Task: estimate the PBEsol+DMFT result for Co1 Ni5 Pd2(001) surface (Immm) (15.0 Å slab).
Answer: maximum dynamically screened moment of a d shell in the paramagnetic state 1.350 Bohr magnetons, largest instantaneous d-electron local moment 1.788 Bohr magnetons and mass enhancement m*/m 2.863

Task: estimate the PBEsol+DMFT result for N substituting for O in Ba2MnWO6 (I4/mmm) (1 in 18) (remark: not the ground state).
Answer: maximum dynamically screened moment of a d shell in the paramagnetic state 4.764 Bohr magnetons and largest instantaneous d-electron local moment 4.788 Bohr magnetons

Task: estimate the PBEsol+DMFT result for Pd substituting for Ni in HNiOCl (Cm) (1 in 9).
Answer: maximum dynamically screened moment of a d shell in the paramagnetic state 1.875 Bohr magnetons and largest instantaneous d-electron local moment 1.908 Bohr magnetons

Q: What does PBEsol+DMFT give for a Mo$_\text{Mg}$ center in antifluorite dimagnesium germanide (substitution level 1/32)?
A: The maximum dynamically screened moment of a d shell in the paramagnetic state is 2.734 Bohr magnetons and the largest instantaneous d-electron local moment is 3.109 Bohr magnetons.

Q: What does PBEsol+DMFT give for an O$_\text{F}$ center in Cu1 F6 Li1 Sr1 (P312) (substitution level 1/18)?
A: The maximum dynamically screened moment of a d shell in the paramagnetic state is 1.798 Bohr magnetons and the largest instantaneous d-electron local moment is 1.845 Bohr magnetons.

Q: What does PBEsol+DMFT give for Al1 Fe2 La1 O6(100) surface (Imm2) (5.6 Å slab)?
A: The maximum dynamically screened moment of a d shell in the paramagnetic state is 4.683 Bohr magnetons and the largest instantaneous d-electron local moment is 4.713 Bohr magnetons.

Q: What does PBEsol+DMFT give for a Cl$_\text{O}$ center (site 1 of 2) in paramelaconite (Cu$_{4}$O$_{3}$) (substitution level 1/12)?
A: The maximum dynamically screened moment of a d shell in the paramagnetic state is 0.761 Bohr magnetons and the largest instantaneous d-electron local moment is 0.940 Bohr magnetons.

Task: estimate the PBEsol+DMFT result for a F$_\text{O}$ center in rhombohedral perovskite LaCuO$_{3}$ (substitution level 1/24).
Answer: maximum dynamically screened moment of a d shell in the paramagnetic state 0.160 Bohr magnetons and largest instantaneous d-electron local moment 0.951 Bohr magnetons